Simulation summary

Calculations on Pd2Au2Zn5 (P-1) with r²SCAN yield a mean atomic volume of 14.9 Å³/atom.

With r2SCAN+rVV10, we obtain for AcK₂ScTe₄ (P2/m) a mean atomic volume of 36.6 Å³/atom.

With r²SCAN, we obtain for IrRh₅ (Cmmm) a mean atomic volume of 13.8 Å³/atom.

Calculations on AgGeLa₂Se₅ (Cmc2₁) with r2SCAN+rVV10 yield a mean atomic volume of 24.9 Å³/atom.

With r2SCAN+U, we obtain for NbO₆Pu (R3̄) a mean atomic volume of 14.3 Å³/atom.

With r²SCAN, we obtain for IrNi₁₅Zn₄ (P4/mmm) a mean atomic volume of 11.1 Å³/atom.

Calculations on CrNb₃Se₆ (P6₃22) with r²SCAN yield a mean atomic volume of 20.3 Å³/atom.

Calculations on CrNi₂Ru (Pmmn) with r²SCAN yield a mean atomic volume of 11.8 Å³/atom.

Calculations on Pd₅Te (Cmmm) with r²SCAN yield a mean atomic volume of 16.0 Å³/atom.

With r2SCAN+rVV10, we obtain for Rb3Cd2Br3Cl4 (Immm) a mean atomic volume of 31.6 Å³/atom.

With r²SCAN, we obtain for CeCoOSe2 (C2/m) a mean atomic volume of 17.5 Å³/atom.

With r²SCAN, we obtain for GaLi₂Pd (F4̄3m) a mean atomic volume of 13.8 Å³/atom.